Computed values

formula & space group & method & result \\
\hline
TaRh2Ir & P4/mmm & r2SCAN & ε$_2$^inter(0.5 eV) 10; ε$_2$^inter(0.75 eV) 16; ε$_2$^inter(1 eV) 38; ε$_2$^inter(1.25 eV) 41; ε$_2$^inter(1.5 eV) 25; ε$_2$^inter(2 eV) 32 \\
Ni$_7$GaSb$_2$As$_2$ & I4/mmm & r2SCAN & ε$_2$^inter(0.5 eV) 62; ε$_2$^inter(0.75 eV) 57; ε$_2$^inter(1 eV) 53; ε$_2$^inter(1.25 eV) 47; ε$_2$^inter(1.5 eV) 36; ε$_2$^inter(2 eV) 20 \\
strontium zinc iron oxide Sr$_2$ZnFeO$_6$ & Fm$\bar{3}$m & r²SCAN+U & ε$_2$^inter(3 eV) 4.6; ε$_2$^inter(5 eV) 2.1 \\
Zn-In-Ga compound ZnInGa & F$\bar{4}$3m & r2SCAN & ε$_2$^inter(0.5 eV) 22; ε$_2$^inter(0.75 eV) 14; ε$_2$^inter(1 eV) 15; ε$_2$^inter(1.25 eV) 54; ε$_2$^inter(1.5 eV) 88; ε$_2$^inter(2 eV) 19 \\
LuPtAl & Pnma & r2SCAN & ε$_2$^inter(3 eV) 13; ε$_2$^inter(5 eV) 6.4 \\
Pd3Au2Zn4 & C2/m & r2SCAN & ε$_2$^inter(3 eV) 6.3; ε$_2$^inter(5 eV) 6.0 \\
rhodium palladium indium carbide Rh$_4$Pd$_2$In$_2$C & P4/mmm & r2SCAN & ε$_2$^inter(0.5 eV) 53; ε$_2$^inter(0.75 eV) 40; ε$_2$^inter(1 eV) 36; ε$_2$^inter(1.25 eV) 34; ε$_2$^inter(1.5 eV) 38; ε$_2$^inter(2 eV) 24 \\
CoPd2Ag & R-3m & r2SCAN & ε$_2$^inter(0.5 eV) 41; ε$_2$^inter(0.75 eV) 37; ε$_2$^inter(1 eV) 32; ε$_2$^inter(1.25 eV) 26; ε$_2$^inter(1.5 eV) 23; ε$_2$^inter(2 eV) 18 \\
Ti-Ir-Ga compound TiIrGa$_5$ & P4/mmm & r2SCAN & ε$_2$^inter(3 eV) 15; ε$_2$^inter(5 eV) 11 \\
ytterbium zinc arsenide YbZn$_2$As$_2$ & P$\bar{3}$m1 & r2SCAN & ε$_2$^inter(0.5 eV) 9.9; ε$_2$^inter(0.75 eV) 8.7; ε$_2$^inter(1 eV) 7.3; ε$_2$^inter(1.25 eV) 5.8; ε$_2$^inter(1.5 eV) 5.9; ε$_2$^inter(2 eV) 4.2 \\
lanthanum titanium rhodium germanide La$_2$TiRh$_4$Ge$_3$ & P$\bar{4}$m2 & r2SCAN & ε$_2$^inter(0.5 eV) 55; ε$_2$^inter(0.75 eV) 45; ε$_2$^inter(1 eV) 32; ε$_2$^inter(1.25 eV) 27; ε$_2$^inter(1.5 eV) 16; ε$_2$^inter(2 eV) 19 \\
Ba-Ga-Sn compound BaGa$_2$Sn & Pnma & r2SCAN & ε$_2$^inter(0.5 eV) 66; ε$_2$^inter(0.75 eV) 42; ε$_2$^inter(1 eV) 30; ε$_2$^inter(1.25 eV) 30; ε$_2$^inter(1.5 eV) 28; ε$_2$^inter(2 eV) 23 \\
Ca-Rh-Zn compound Ca$_3$Rh$_2$Zn$_3$ & Cmcm & r2SCAN & ε$_2$^inter(0.5 eV) 82; ε$_2$^inter(0.75 eV) 42; ε$_2$^inter(1 eV) 36; ε$_2$^inter(1.25 eV) 23; ε$_2$^inter(1.5 eV) 21; ε$_2$^inter(2 eV) 13 \\
HfZrZn6 & P-6m2 & r2SCAN & ε$_2$^inter(3 eV) 15; ε$_2$^inter(5 eV) 10 \\
Sr2Ru5Ga9 & I4/mmm & r2SCAN & ε$_2$^inter(3 eV) 13; ε$_2$^inter(5 eV) 10 \\
Ag-Au-Ga compound Ag$_2$Au$_4$Ga & C2/m & r2SCAN & ε$_2$^inter(0.5 eV) 73; ε$_2$^inter(0.75 eV) 64; ε$_2$^inter(1 eV) 46; ε$_2$^inter(1.25 eV) 38; ε$_2$^inter(1.5 eV) 24; ε$_2$^inter(2 eV) 12 \\